Calculated properties

formula & symmetry & case & theory & remark & E$_{form}$ (E$_{F}$ at midgap) [eV] \\
\hline
Nb$_{2}$NiRuSn$_{2}$ & I$\bar{4}$2d & As$_{\mathrm{Sn}}$ defect, in the growth that favours it most & r2SCAN with HSE06 band edges & further charges may be stable & 0.23 \\
CsTmZnTe3 & Cmcm & interstitial H, in the growth that favours it most & r2SCAN+rVV10 with HSE06 band edges & further charges may be stable & 1.93 \\
Tb$_{3}$CuSiSe$_{7}$ & P6$_{3}$ & H$_{\mathrm{i}}$ defect, in the growth that favours it most & r2SCAN with HSE06 band edges & further charges may be stable & 1.79 \\
CaBi$_{2}$O$_{4}$ & C2/m & H$_{\mathrm{i}}$ defect, in the growth that favours it most & r2SCAN with HSE06 band edges & further charges may be stable & -0.10 \\
NdBi$_{2}$O$_{4}$I & P4/mmm & V$_{\mathrm{Nd}}$ defect, in the growth that favours it most & r2SCAN with HSE06 band edges & - & 4.88 \\
β-La2WO6 & P212121 & Ho on La's site, site 4a at 0.07 0.08 0.92, in the growth that favours it most & r2SCAN with HSE06 band edges & further charges may be stable & 0.33 \\
SrSn(PO4)2 & C2/c & Li on Sr's site, in the growth that favours it most & r2SCAN with HSE06 band edges & further charges may be stable & 0.68 \\
CdS & P6$_{3}$mc & Y$_{\mathrm{Cd}}$ defect, site 2b at 1/3 2/3 0.17, in the growth that favours it most & r2SCAN+rVV10 with HSE06 band edges & - & 0.25 \\
rock-salt SrO & Fm-3m & Na on Sr's site, in the growth that favours it most & r2SCAN with HSE06 band edges & further charges may be stable & -0.59 \\
MgScGaO$_{4}$ & Imma & Sc$_{\mathrm{Ga}}$ defect, in the growth that favours it most & r2SCAN with HSE06 band edges & - & 0.29 \\
MgHg$_{2}$CdTe$_{4}$ & I$\bar{4}$2m & Pm$_{\mathrm{Hg}}$ defect, in the growth that favours it most & r2SCAN+rVV10 with HSE06 band edges & - & 1.10 \\
Sr3BiN & Pm-3m & Te on Bi's site, in the growth that favours it most & r2SCAN+rVV10 with HSE06 band edges & - & -0.23 \\
PNF$_{2}$ & Cmc2$_{1}$ & O$_{\mathrm{N}}$ defect, in the growth that favours it most & r2SCAN+rVV10 with HSE06 band edges & further charges may be stable & 1.84 \\
Ag$_{3}$BiO$_{3}$ & I4$_{1}$ & O$_{\mathrm{i}}$ defect, in equilibrium with the phases into which the crystal would decompose & r2SCAN with HSE06 band edges & further charges may be stable & 1.10 \\
C$_{18}$H$_{15}$CrNO$_{3}$ & P$\bar{1}$ & Cl$_{\mathrm{O}}$ defect, site 2i at 0.41 0.1 0.03, in equilibrium with the phases into which the crystal would decompose & r2SCAN+rVV10 with HSE06 band edges & - & 3.84 \\
CdSiSb$_{2}$ & I$\bar{4}$2d & O$_{\mathrm{Sb}}$ defect, in the growth that favours it most & r2SCAN+rVV10 with HSE06 band edges & - & 2.52 \\
MgHf$_{2}$O$_{5}$ & Cmcm & V$_{\mathrm{Hf}}$ defect, in the growth that favours it most & r2SCAN with HSE06 band edges & - & 3.48 \\
Ti2FePtSb2 & I-42d & Ti vacancy, in the growth that favours it most & r2SCAN with HSE06 band edges & further charges may be stable & 1.08 \\
clinoenstatite (MgSiO$_{3}$) & P2$_{1}$/c & N$_{\mathrm{O}}$ defect, site 4e at 0.39 0.22 0.51, in the growth that favours it most & r2SCAN with HSE06 band edges & - & 1.70 \\
BaSrZn$_{2}$O$_{2}$Se$_{2}$ & P3m1 & N$_{\mathrm{O}}$ defect, site 1c at 2/3 1/3 0.93, in the growth that favours it most & r2SCAN with HSE06 band edges & - & 2.97 \\
xenotime-type ScAsO$_{4}$ & - & Pm$_{\mathrm{Sc}}$ defect, in the growth that favours it most & r2SCAN with HSE06 band edges & further charges may be stable & 0.78 \\
BeZnSi$_{2}$P$_{4}$ & I$\bar{4}$ & V$_{\mathrm{P}}$ defect, in the growth that favours it most & r2SCAN with HSE06 band edges & - & 2.54 \\
ScPSe$_{3}$S & P$\bar{1}$ & N$_{\mathrm{Se}}$ defect, site 2i at 0.12 0.54 0.79, in the growth that favours it most & r2SCAN+rVV10 with HSE06 band edges & - & 1.58 \\
majindeite (Mg$_{2}$Mo$_{3}$O$_{8}$) & - & F$_{\mathrm{O}}$ defect, site 6c at 0.49 0.51 0.58, in the growth that favours it most & r2SCAN with HSE06 band edges & further charges may be stable & 0.58 \\